(100)-oriented HgGeSe₂ surface [Pmn2₁, #31], 3.9 Å thick by PET-OMAD-S (machine-learned potential) -> surface energy 0.24 J/m²
TiWC [P3m1], (11-20) surface, 6.0 Å film by GGA-PBE -> surface energy 3.31 J/m²
(100)-oriented Ga₃SbS₄ surface [I4/mmm, #139], 5.4 Å thick by MACE-MPA-0 (machine-learned potential) -> surface energy 0.05 J/m²
chalcopyrite CuInSe2 [I-42d], (110) surface, 6.1 Å film by GGA-PBEsol -> surface energy 0.39 J/m²
Ta2MoCN2 [Amm2], (010) surface, 4.5 Å film by GGA-PBEsol -> surface energy 3.67 J/m²
(11-20)-oriented ZrHf surface [P-6m2, #187], 6.3 Å thick by GGA-PBE (remark: doubtful: it includes the strain energy of another functional's geometry) -> surface energy 1.75 J/m²
MnFe2Co [P4mm], (110) surface, 6.0 Å film by GGA-PBE -> surface energy 2.57 J/m²
Zr2SiGe [P21/m], (010) surface, 3.9 Å film by r²SCAN (remark: doubtful: it includes the strain energy of another functional's geometry) -> surface energy 1.77 J/m²